formula, space group, system, theory, remark, result
diamond-cubic germanium, "Fd-3m, cubic", "substitutional Y (Y_Ge), in the growth that favours it most", r2SCAN with HSE06 band edges, further charges may be stable, formation energy E_f of the defect with charge +1 for a Fermi level at the top of the valence band 3.51 eV
Co-Ni-Ir compound Co₄Ni₄Ir, "I4/mmm, tetragonal", -, r2SCAN + SOC, -, local orbital moment on Ni for spin quantisation along the c axis 0.050 μB; local orbital moment on Ir for spin quantisation along the c axis 0.120 μB; orbital moment μ_L of Ni for spins parallel to the a axis 0.038 μB; orbital moment μ_L of Ir for spins parallel to the a axis 0.129 μB
Pd-Cu-Au compound Pd₂Cu₃Au, "Cmmm, orthorhombic", Mössbauer signal from 197Au nuclei, DFT (r2SCAN), -, QS(Au) 1.29 mm/s; main component V_zz of the EFG tensor at Au 12.2 ×10²¹ V/m²; gold electric field gradient (EFG) asymmetry parameter 0.07
"MgSiAs₂(001) grown on ZnSnP₂(100), lattice match 3", -, -, r2SCAN+rVV10 with dielectric-dependent hybrid r2SCAN band edges, not checked against measurements, E_v(MgSiAs₂) - E_v(ZnSnP₂) -0.09 eV; E_c(MgSiAs₂) - E_c(ZnSnP₂) 0.10 eV
Y-Pt-Au-In compound Y₃PtAu₂In₃, "P-62m, hexagonal", Mössbauer signal from 197Au nuclei, DFT (r2SCAN), -, QS(Au) 2.78 mm/s; main component V_zz of the EFG tensor at Au 26.2 ×10²¹ V/m²; gold electric field gradient (EFG) asymmetry parameter 0.00
AuTlPSe₂S, "C2/m, monoclinic", -, r2SCAN+rVV10, -, main component V_zz of the EFG tensor at Au -45.9 ×10²¹ V/m²; gold electric field gradient (EFG) asymmetry parameter 0.16; absolute value of eQV_zz/h at the gold nucleus 608 MHz; highest pure quadrupole resonance frequency of gold 305 MHz
copper niobium oxide (CuNbO₃), "C2/m, monoclinic", "neutral Nb vacancy (V_Nb), site 4h at 0 0.2 0.5, Nb-rich", DFT (r2SCAN), "ends as Cu on Nb's site, 4.5 Å from a vacancy of Cu", formation enthalpy 8.82 eV
bismuth indium sulfide (BiInS₂), "C2/c, monoclinic", -, r2SCAN + SOC, "The undoped crystal's own electrons and holes change the coefficient by 10 μV/K or more up to 10²¹ per cm³ at 300 K, up to 10²¹ at 600 K and up to 10²¹ at 900 K, and the second set's often at heavier doping and lower temperature too. Those values, of which some even have their sign reversed, hang on the overlap, and on giving electrons and holes the same relaxation time. r2SCAN can close a real gap. HSE06 gives these bands no gap", undoped Seebeck coefficient α at 300 K (scattering rate ∝ DOS) -3 μV/K; undoped Seebeck coefficient α at 600 K (scattering rate ∝ DOS) -6 μV/K; undoped Seebeck coefficient α at 900 K (scattering rate ∝ DOS) -9 μV/K
BaSrC₂O₆, "C2/c, monoclinic", at 300 K, DFT (r2SCAN), -, a-axis lattice thermal conductivity 1.5 W/mK; κ_L along b 1.6 W/mK; κ_L along c 1.4 W/mK
magnesium nickel oxide (MgNi₂O₄), "C2/m, monoclinic", -, r2SCAN+U, -, shortest Ni–O bond length 1.87 angstrom; shortest Mg–O bond length 1.94 angstrom
PbI2 on WSeTe, -, -, r2SCAN+rVV10 with HSE06 band edges, -, E_c(PbI₂) - E_c(WSeTe) -1.154 eV
barium lead uranium oxide (Ba₂PbUO₆), "Fm-3m, cubic", -, r2SCAN + SOC, "The undoped crystal's own electrons and holes change the coefficient by 10 μV/K or more up to 10¹⁹ per cm³ at 600 K and up to 10²⁰ at 900 K, and the second set's often at heavier doping and lower temperature too. Those values, of which some even have their sign reversed, hang on the gap, and on giving electrons and holes the same relaxation time. r2SCAN usually makes a gap too narrow. HSE06 gives these bands a gap of 2.46 eV; The electrons are so heavy that they may hop rather than move in bands, which the calculation assumes", intrinsic Seebeck coefficient at 600 K 1011 μV/K
V6FePt, Amm2, -, r2SCAN + SOC, -, magnetocrystalline anisotropy constant 0.60 MJ/m³; magnetic anisotropy energy (MAE) 0.067 meV per magnetic atom
CsGeTaS5, P-1, -, HSE06 + SOC, -, "Seebeck coefficient α without doping (second most conductive axis, T = 900 K) 320 μV/K"
monoclinic HfO2, P21/c, W on Hf's site next to interstitial O, DFT (r2SCAN), W_Hf–O_i(+2) is lower with its parts further apart, metastable trap level E_t − E_v (+1/+2) 1.14 eV
PdIr₂Mg₃GdLa₂, "Amm2, orthorhombic", -, DFT (r2SCAN), -, main component V_zz of the EFG tensor at Ir 17.3 ×10²¹ V/m²; iridium electric field gradient (EFG) asymmetry parameter 0.36; absolute value of eQV_zz/h at the iridium nucleus 342 MHz; highest pure quadrupole resonance frequency of iridium 175 MHz
TaCa₅N₄F₂, "Amm2, orthorhombic", -, DFT (r2SCAN), -, mean atomic volume 16.1 Å3/atom
strontium lanthanum gold germanide (SrLaAu₂Ge₂), "Imm2, orthorhombic", -, DFT (r2SCAN), -, germanium electric field gradient (EFG) asymmetry parameter 0.39
La-Ni-Au-Ga compound La₂Ni₃AuGa₄, "P-4m2, tetragonal", Mössbauer signal from 197Au nuclei, DFT (r2SCAN), -, QS(Au) 0.53 mm/s; main component V_zz of the EFG tensor at Au 5.03 ×10²¹ V/m²; gold electric field gradient (EFG) asymmetry parameter 0.00
iron nickel copper germanide (FeNiCuGe₂), "Pmma, orthorhombic", -, r2SCAN + SOC, -, magnetocrystalline anisotropy constant 0.18 MJ/m³; magnetic anisotropy energy (MAE) 0.073 meV per magnetic atom
Na2HfSi2O7, P-1, Nb on Hf's site, r2SCAN with HSE06 band edges, -, classical activation energy for non-radiative capture of a hole by the defect with charge 0 1.93 eV
Sc-Zr-Co compound Sc₂ZrCo₃, "P-3m1, trigonal", -, r2SCAN + SOC, -, orbital moment μ_L of Zr for spins parallel to the a axis -0.010 μB
zirconium gold germanide (ZrAuGe), "Pnma, orthorhombic", -, DFT (r2SCAN), -, main component V_zz of the EFG tensor at Au 9.07 ×10²¹ V/m²; gold electric field gradient (EFG) asymmetry parameter 0.49
Y3MnGa12, P4/mmm, -, r2SCAN + SOC, -, local orbital moment on Mn for spin quantisation along the c axis 0.019 μB; orbital moment μ_L of Mn for spins parallel to the a axis 0.020 μB